formula & space group & functional & Sc 3d partial density of states at the Fermi level per eV per Sc atom & Ge 4s partial density of states at the Fermi level per eV per Ge atom & Ge 4p partial density of states at the Fermi level per eV per Ge atom & Te 5s partial density of states at the Fermi level per eV per Te atom & Te 5p partial density of states at the Fermi level per eV per Te atom \\
\hline
Sc5GeTe4 & I4/m & DFT-r2SCAN & 1.13 & 0.003 & 0.056 & 0.005 & 0.062 \\